Computed values

zincblende GaN (under uniaxial strain of +3% in the [111] direction, other dimensions fixed) was studied in LDA, where its E_strain equals 12.06 meV per atom and its uniaxial normal stress (compression negative) equals 11.34 GPa.
Within r2SCAN+SOC, Fr2AsIBr4 (I4mm) is found to have a m_e* of 0.94 m_0.
Within r²SCAN, tetragonal ZrTiSi (I4/mmm) (-1.2% biaxial strain parallel to (001)) is found to have a strain perpendicular to the (001) plane of 0.619 %.
Within r²SCAN, tetragonal YZrIr2Al (I-4m2) (+1.2% uniaxial strain parallel to [001]) is found to have a lattice constant a of 4.110 Å, a unit-cell edge length c of 11.79 Å, a density ρ of 9.859 g/cm^3, an average distance from each atom to its closest neighbor of 2.733 Å, a shortest Al–neighbor distance in the first coordination shell of 2.633 Å and a longest Al bond length in the first coordination shell of 2.906 Å.
tetragonal Cd2PtAg (P4/mmm) (lattice parameters set to Mg2PtAg values) was studied in LDA+SOC (remark: doubtful), where its mean Fermi velocity ⟨v_F⟩ equals 7.609 10⁵ m/s.
orthorhombic Mo2RuCu (Cmmm) (lattice parameters set to Ta2RuCu values) was studied in r²SCAN, where its calculated band gap equals 0.00 eV.
CaPdRuGe2 (I-4m2) was studied in HISS (remark: without LO-TO splitting), where its ω_max(Γ) equals 263 1/cm.
orthorhombic VWO5 (Amm2) was studied in GGA-PBEsol, where its magnetic moment per atom equals 0.11 μ_B/atom.